## orthorhombic ordered Hf0.5Zr0.5O2 (No. 65), Ta_Hf
hybrid DFT (HSE06) results
remark: this method missed its lab check on levels
emission FWHM at 300 K for hole capture in charge state 0: 0.73 eV

## 3C-SiC, Ir_Si
DD-RSH-CAM results
emission FWHM at 300 K for hole capture in charge state 0: 0.37 eV